Calculated properties

Crystal & Case & Method & Remark & Shortest C–F bond length [Å] & Longest C-F bond distance [Å] & Internuclear distance of the carbon-carbon bond [Å] & Vertical position with respect to the top non-H surface atom prior to adsorption [Å] \\
\hline
H-covered Si(100)-p(2×1) with all dimers doubly occupied (one H per dimer Si) & C atom (in C5H6F3O2; bonded to 3 F and C) of reacted trifluoroacetylacetone (enol) (turned into C5H6F3O2 (with H from the slab, on Si)), 0.85 nm⁻² coverage & r²SCAN+rVV10 & other products may be lower & 1.34 & 1.35 & 1.53 & 2.9 \\
α-cristobalite SiO$_2$(101) with OSiMe3 and OH coverages of 2.4 and 2.4 nm⁻² & C atom (in C4F6; bonded to 2 F and C) of reacted hexafluorobutadiene (turned into C5H3F6 (with CH3 from the slab, on Si)), 0.61 nm⁻² coverage & r²SCAN+rVV10 & one of several forms of this termination; other products may be lower & 1.31 & 1.32 & 1.33 & 0.2 \\